Nb2Sn2O7 (No. 15), (100) facet by r2SCAN+rVV10 => surface energy σ 0.72 J/m²
V5CuBiAg5Cs12Te24 (No. 1), (012) facet by r2SCAN+rVV10 (remark: perhaps lowered by a distortion) => surface energy σ 0.22 J/m²
pyrochlore Ce2La2O7, (110) facet by r2SCAN+rVV10 => surface energy σ 1.16 J/m²
Ca9La2O12 (P-3m1), (02-21) surface by r²SCAN (remark: may be polar) => surface energy σ 0.98 J/m²
ZnMg2 (No. 72), (101) facet by r²SCAN => surface energy σ 0.86 J/m²
Zn3Sr3Te2O12 (No. 230), (110) facet by r2SCAN+rVV10 (remark: may be polar) => surface energy σ 1.39 J/m²
Ga2Y4O9 (No. 14), (011) facet by r²SCAN => surface energy σ 1.28 J/m²
Zn2HgO3 (No. 43), (132) facet by r²SCAN => surface energy σ 0.82 J/m²